First-principles data

r2SCAN gives F_O in cassiterite (SnO2) (charge +1) a distance between F and its nearest Sn neighbour of 2.18 Å, a spring constant for stretching between fluorine and the closest tin atom of 2.1 eV/Å², a 2nd to 3rd shortest F–Sn interatomic distance of 2.21 Å, a k_stretch(F–Sn) for the 2nd–3rd closest Sn atoms to F of 1.7 eV/Å², a distance between F and its nearest O neighbour of 2.59 Å and a spring constant for stretching between fluorine and the closest oxygen atom of 3.5 eV/Å².
r2SCAN gives an O atom (bonded to 2 In and 2 Zn; 2.86 Å from the defect) at an O vacancy holding one H (charge +1; as H on metal; the missing O was bonded to 2 In and 1 Zn; nearest metals Zn at 1.9 Å, In at 1.9 Å, In at 2.1 Å, Zn at 3.4 Å and Zn at 3.5 Å) in amorphous In-Zn oxide (In:Zn = 1:1) (remark: not checked against measurements; a learned potential made the glass; without the cell's charged background, about 0.2 eV higher per unit of positive charge; with the core hole its sign may differ) an initial-state oxygen 1s core-electron binding energy minus its mean value in the film without defects of 0.10 eV and an O 1s binding energy shift without final-state effects, relative to the same atom in the absence of the defect of 0.33 eV.
r2SCAN gives Al3Sc (L12, Cu3Au structure type), Σ5 (210)[001] symmetric tilt GB, Ru on Al site (substituting for Al 3.9 Å from the boundary plane, one solute atom per 1.12 nm²) (remark: not checked against measurements) a segregation energy E_seg (zero: solute substituting in bulk Al3Sc, negative: bound) of -0.15 eV.
ωB97M-V//ωB97X-D3(BJ) predicts that the gas-phase formation of Nb(SiH3)(CH3)3Cl and SiH3Cl from Nb(CH3)3Cl2 and Si2H6 by silylation (remark: not checked against measurements) has an enthalpy change from reactants to products at 298 K of 59.8 kJ/mol, a ΔGr at 1 bar and 100 °C of 59.8 kJ/mol, a ΔGr at 1 bar and 200 °C of 58.9 kJ/mol, a ΔGr at 1 bar and 300 °C of 57.9 kJ/mol and a ΔGr at 1 bar and 400 °C of 56.7 kJ/mol.
r2SCAN+rVV10 gives a gain peak (mostly the symmetric C-H stretch of CH3 bonded to N) in the infrared difference spectrum (after less before, reacting groups only, field normal to the surface, 20 cm-1 line width) of the step O-H* + Hf(NMe2)4 → O-Hf(NMe2)3* + HNMe2 on Ge(100)-2×1 saturated with one OH and one H per dimer (OH groups aligned on one side of the row) (1.3 nm² cell) (remark: not checked against measurements; this method's intensities are noisy on Si and Ge, and weak ones by twofold or more; the product may have lower forms) a per-cell gain in infrared absorption intensity, given as that of one equally tall line of 130 km/mol.
ωB97M-V/SMD//B3LYP-D4 with no outer waters predicts that aqueous [Ta(C6H4O2)2(OH)(H2O)2] (pentagonal bipyramidal, singlet, ligand bound by 4 phenolic O; ligand, in any protonation state: catecholate) has a q_IAO(Ta) of 1.98 e, a mean intrinsic atomic orbital charge per catecholate ligand of -1.02 e, an average IAO charge per water ligand of 0.21 e, an IAO fragment charge of the hydroxido ligand of -0.36 e and a maximum hydrogen IAO charge of 0.449 e.
PBE0-D3(BJ)//ωB97X-D3(BJ) gives the gas-phase dissociative ionization e⁻ + SnEtCl → SnCl + C2H5⁺ + 2 e⁻ (remark: not checked against measurements) a thermodynamic threshold energy at 0 K of 10.25 eV.
B3LYP-D4/C-PCM gives the H3O⁺-promoted hydrolysis of the Si–N bond of the Si3N4 model cluster Si(OH)3-NH2 in water (4 further explicit waters, etchant at 1 mol/L, associative path) (remark: this method missed its lab check; ωB97M-V's Si-N barriers are far below those from measured etch rates) a Gibbs energy change at 25 °C on going from the structure at the foot of the ωB97M-V barrier to the one at its top of 19.9 kJ/mol.
rev-vdW-DF2 gives CH2C(O)CHC(CH2)O* → CH2C(O)CHC(CH)O* + H* on Rh(111) already carrying 6.0 × 10¹⁴ O adatoms/cm² (1.01 nm² cell) a stretched C-H bond length in the TS geometry (bond breaking) of 1.67 Å, a modulus of the imaginary harmonic frequency of the transition structure on a rigid slab of 677 cm^-1, a net atomic Bader charges summed over the adsorbate in the transition state of -0.46 e and a zero-point energy contribution to the forward activation barrier of -0.15 eV.
scalar-relativistic Hartree-Fock predicts that a neutral Al atom interacting with a neutral Br atom in vacuum (lowest electronic state found, spin-unrestricted) (remark: unlike r2SCAN's) has a difference between the numbers of majority- and minority-spin electrons at 0.45 Å of 2 and a difference between the numbers of majority- and minority-spin electrons at 0.5 Å of 2.
RPBE//rev-vdW-DF2 predicts that CH2OH* → CHOH* + H* on the Sc/Si-terminated ScSi(010) surface (lattice constants c < a < b) has an activation energy from the adsorbed reactant of 1.88 eV.
PBEsol gives the Σ61 (650)[001] symmetric tilt grain boundary in fcc Al (remark: the same calculation in r2SCAN missed its lab check) a GB energy of 0.349 J/m2.
PBE0-D3(BJ) gives the gas-phase reaction MoOBr3 + SiH4 → Mo(O)HBr2 + SiH3Br (remark: not checked against measurements) a one-step barrier height in enthalpy at 298 K with respect to the free reactants of 42.9 kJ/mol and an activation entropy at 298 K and 1 bar for a single step, relative to separated reactants of -152 J/(mol K).
r2SCAN + SOC + Boltzmann transport gives LaNi2Si in R-3m (remark: the same calculation in r2SCAN missed its lab check) a phonon-limited electrical resistivity along a at 373 K of 16.0 micro-ohm cm, a ρph along the c axis at 373 K of 61.5 micro-ohm cm and a directionally averaged electron-phonon resistivity at 373 K of 21.3 micro-ohm cm.
r2SCAN + a Boltzmann size-effect model predicts that Li5Ni3N3 in P-62m ((10-10) top surface, current along [0001], single crystal with fully diffuse surfaces) (remark: not checked against measurements; its bulk resistivity comes from a calculation that missed its lab check) has a resistivity of a 5 nm wide square wire at 295 K of 2.21 micro-ohm cm, a resistivity of a 10 nm wide square wire at 295 K of 1.60 micro-ohm cm and a resistivity of a 20 nm wide square wire at 295 K of 1.28 micro-ohm cm.
HSE06 on r2SCAN geometries predicts that an In atom (bonded to 5 O; 2.44 Å from the defect) at interstitial H (charge +1; as a hydroxyl; nearest metals In at 2.4 Å, In at 2.5 Å, In at 2.6 Å, In at 2.8 Å and In at 3.3 Å) in a-In-Zn-O (cation ratio In:Zn = 5:1) (remark: such values missed their lab check, which had only other elements; a learned potential made the glass) has a ¹¹⁵In NQCC (C_Q) of 177 MHz.